formula, space group, method, absorption of a small sphere in water (400 to 700 nm) [μm²/μm³], absorption of a small sphere in water (700 to 1350 nm) [μm²/μm³]
Sc4Bi2AsTe, P2/m, r²SCAN+rVV10, 12, 6.2
CaNiPt, Imma, DFT-r2SCAN, 23, 4.9
ZrAgInSn, Pmmm, DFT-r2SCAN, 14, 6.1
ScZr2Co2, P4/mbm, DFT-r2SCAN, 13, 4.0
ErPdGa, Pnma, DFT-r2SCAN, 24, 5.4
Zr6Ni16Ge7, Fm-3m, DFT-r2SCAN, 15, 5.6
Mn2RuGe, F-43m, DFT-r2SCAN, 11, 4.9
UCo3B2, P6/mmm, DFT-r2SCAN, 11, 3.3
MgPdAuIn, F-43m, DFT-r2SCAN, 23, 1.9
ScHfTe4, P2/m, r²SCAN+rVV10, 21, 8.4
ScZrCu, I4mm, DFT-r2SCAN, 19, 5.2
LuAgSi, P-62m, DFT-r2SCAN, 11, 3.9
Mn2GeC, P6_3/mmc, DFT-r2SCAN, 10, 3.0
LaScRhSi2, I-4m2, DFT-r2SCAN, 13, 5.6
NbRu2Zn, Fm-3m, DFT-r2SCAN, 5.6, 5.1
Mg2Ag2Ga, Cmc2_1, DFT-r2SCAN, 12, 2.5
Mn2Ga2Si, P-3m1, DFT-r2SCAN, 16, 6.1
Pt9Zn2Ga, P4/mmm, DFT-r2SCAN, 12, 4.7
Ag5ZnSn, P4/mmm, DFT-r2SCAN, 26, 1.9
GdPdTl, P-62m, DFT-r2SCAN, 16, 5.5
Cu3Zn2, Fdd2, DFT-r2SCAN, 17, 3.3
SrAuScS3, P21/m, DFT-r2SCAN, 5.6, 5.3
Ba4RhAg2, C2/m, DFT-r2SCAN, 25, 7.5
Ca3Ni2Sn3, Cmcm, DFT-r2SCAN, 21, 7.8